Calculations on Ba1 Cu2 Ga1 (10-14) [R-3m, no. 166] with PBE yield a surface formation energy of 0.68 J/m^2.

Calculations on Co1 H2 O4 Rh1 (100) [Pm, no. 6] (spin-restricted) with r2SCAN+rVV10 yield a surface formation energy of 1.70 J/m^2.